Computed values

When the CH2C(CH)OH/Cu(111) adsorption system is calculated with rev-vdW-DF2, the shortest C–Cu bond length between adsorbate and surface is 1.98 Å, the length of the longest C-H bond within the adsorbed species is 1.11 Å, the r_max(C–C), adsorbate-internal bonds is 1.45 Å, the r(C–O) within the adsorbate is 1.37 Å and the r(O–H) within the adsorbate is 0.98 Å.